Simulation summary

DFT-r2SCAN gives NaCo2Ga3 in Cmcm a largest atom-resolved magnetic moment of 1.19 μB, a J_s of 0.00 T, an unsigned degree of spin polarisation at E_F of 0.00 % and an energy of the lowest non-ferromagnetic order relative to the ferromagnetic state of -71 meV per magnetic atom.